Computed values

Calculations on Mn3CoNi4 intermetallic in Cmmm, #65 (under biaxial strain of -0.8% in the (001) plane) with MEAM (force field) (remark: doubtful: it relaxed to a cell whose proportions differ from the given one's by over 8%) yield an energy relative to the unstrained cell of 1.378 meV/atom and a mean in-plane stress, positive in tension of -2.417 GPa.
Calculations on Ga3PSb2 in Imm2, #44 (under biaxial strain of -2.4% in the (010) plane) with GW (G0W0 from PBE) yield a computed smallest direct gap of 0.896 eV.